Simulation summary

Crystal; Space group; System; Method; Remark; Formation energy [eV]
Ba2Au3Sn4Ge (barium gold tin germanide); P-4m2, no. 115; Ge(Sn) (q = 0) (site 1 of 3), supercell size: 30 atoms, reference: pure elements; DFT-PBEsol; -; 0.4
Sc3CoZn2 intermetallic; P4/mmm, no. 123; Sc(Co) (q = 0), supercell size: 24 atoms, reference: pure elements; BEEF-vdW; doubtful: it includes the strain energy of another functional's geometry; 2.1
SnPbSSe; R3m, no. 160; S(i) (q = 0), supercell size: 32 atoms, reference: pure elements; DFT-r2SCAN; doubtful: it includes the strain energy of another functional's geometry; 1.9
BaZnGa2Al intermetallic; I-4m2, no. 119; Al(Zn) (q = 0), supercell size: 25 atoms, reference: pure elements; r2SCAN-L; doubtful: it includes the strain energy of another functional's geometry; -0.2
FeCo2Ga; P4/mmm; neutral Co-on-Fe antisite, 32-atom cell, from the pure elements; DFT-r2SCAN; -; 0.3
Y4As3Te; Pmmm; neutral Te vacancy, 32-atom cell, from the pure elements; SOGGA; doubtful: it includes the strain energy of another functional's geometry; 3.6
HfTaTi2Se8 (hafnium tantalum titanium selenide); Cm, no. 8; H(i) (q = 0), supercell size: 36 atoms, reference: pure elements; rVV10; -; 0.9
Au7In6Sb2 (gold indium antimonide); P-3m1, no. 164; O(i) (q = 0), supercell size: 45 atoms, reference: pure elements; BEEF-vdW; doubtful: it includes the strain energy of another functional's geometry; -1.3